Calculated properties

With GGA-PBEsol, we obtain for the Ta-Ti-Co compound TaTiCo2 (P4/mmm, no. 123) (-4.5% uniaxial strain along [001]) a volume of 13.1 Å³/atom.